Simulation summary

## PbSnTe2 in Amm2, sheet, 3 layers
r²SCAN+rVV10 results
remark: doubtful
electron affinity χ: 3.23 eV

## Hg$_{4}$CdSSe$_{4}$ in Imm2, (010) surface, 4.3-Å-thick slab
DFT-r2SCAN results
electron affinity χ: 4.20 eV

## La$_{3}$NPSb in P2$_{1}$/m, (001) surface, 9.2-Å-thick slab
DFT-HSE06 results
electron affinity χ: 2.54 eV

## TlAg$_{2}$NaSe$_{2}$ in P$\bar{3}$m1, (11$\bar{2}$0) surface, 11.1-Å-thick slab
SCAN results
electron affinity χ: 3.99 eV

## SrZn2F6 in C2/m, (010) surface, 6.0 Å film
N12 results
electron affinity χ: 2.42 eV

## Ge$_{2}$SnF$_{8}$, 2D form
HISS results
electron affinity χ: 2.69 eV

## LiO$_{2}$Cl, Cl-site Br (Br$_{\mathrm{Cl}}$) in a sheet, 1 out of 8
DFT-HSE06 results
remark: doubtful
electron affinity χ: 1.34 eV

## Bi$_{5}$SbSe$_{2}$Te$_{7}$ in Cm, 2D form, 2-layer slab
HISS results
remark: doubtful
electron affinity χ: 4.53 eV

## Mg$_{3}$N$_{2}$ in P6$_{3}$/mmc, (10$\bar{1}$0) surface, 12.0-Å-thick slab
DFT-PBEsol results
electron affinity χ: 3.12 eV

## ZrOTe in P4/nmm, 2D form, 1 monolayer
r²SCAN+rVV10 results
electron affinity χ: 4.51 eV

## IrBaCsH$_{6}$ in F$\bar{4}$3m, (110) surface, 5.8-Å-thick slab
rSCAN results
electron affinity χ: 1.02 eV

## ordered InP$_{0.5}$Sb$_{0.5}$ in Cm, (010) surface, 10.9-Å-thick slab
DFT-HSE06 results
electron affinity χ: 3.80 eV

## CaHOF in Pmn2$_{1}$, (010) surface, 11.1-Å-thick slab
DFT-PBEsol results
electron affinity χ: 1.63 eV

## Sr$_{3}$GeO in Pnma, (001) surface, 14.1-Å-thick slab
DFT-PBEsol results
electron affinity χ: 1.81 eV

## Ca$_{2}$CdAsBi in Cmc2$_{1}$, (100) surface, 8.9-Å-thick slab
DFT-HSE06 results
electron affinity χ: 3.29 eV

## VTiO$_{4}$, (010) slab, approximately 8 Å in thickness, {100}-oriented in the parent tetragonal frame, selenium in place of the outermost oxygen
DFT-r2SCAN results
electron affinity χ: 4.77 eV

## InCa$_{3}$N$_{3}$ in Cmcm, (001) surface, 12.5-Å-thick slab
DFT-HSE06 results
electron affinity χ: 2.87 eV

## Pb4SSeTe2 in #12, (010) face, film 8.8 angstroms in thickness
DFT-PBEsol results
electron affinity χ: 3.78 eV

## InCdTlBr$_{6}$ in P312, (11$\bar{2}$0) surface, 14.0-Å-thick slab
HISS results
electron affinity χ: 3.87 eV

## BaTeO$_{4}$ in P2$_{1}$/c, (001) surface, 13.5-Å-thick slab
LAK results
electron affinity χ: 2.33 eV

## SnCaSr, (110) slab, thickness ≈ 11 Å, Pb substituted for the outermost Ca
DFT-HSE06 results
electron affinity χ: 3.48 eV

## PbCO$_{2}$Cl in C2/m, (110) surface, 16.6-Å-thick slab
DFT-HSE06 results
electron affinity χ: 2.92 eV

## KZnP in P-6m2, (11-20) surface, 10.1 Å film
r²SCAN+rVV10 results
electron affinity χ: 2.42 eV

## AgSrTeF in P4/nmm, (100) surface, 8.6-Å-thick slab
DFT-PBEsol results
electron affinity χ: 2.45 eV

## ordered Si$_{0.5}$Ge$_{0.25}$Sn$_{0.25}$ in Fmm2, (100) surface, d$_{slab}$ = 12.1 Å, hydrogen termination
optB86b-vdW results
electron affinity χ: 4.04 eV

## Sr2ZnNAs in P21/m, (100) surface, 19.5 Å film
DFT-r2SCAN results
electron affinity χ: 1.38 eV

## ordered CdS$_{0.5}$Te$_{0.5}$ in Pmc2$_{1}$, (010) surface, 7.5-Å-thick slab
MS1 results
electron affinity χ: 4.03 eV

## Ag5F4Br in I4/m, (100) surface, 3.9 Å film
WC results
electron affinity χ: 4.94 eV

## Nb3TeI7 in P3m1, sheet, 3 layers
rVV10 results
remark: doubtful
electron affinity χ: 4.30 eV

## SbGaSe$_{2}$Te, 2D form
DFT-r2SCAN results
remark: doubtful
electron affinity χ: 4.94 eV

## PtTeSe4 in P-1, sheet, 3 layers
r²SCAN+D3(BJ) results
electron affinity χ: 4.72 eV

## CdKRbO$_{2}$ in I4mm, (110) surface, 11.3-Å-thick slab
SOGGA results
electron affinity χ: 2.25 eV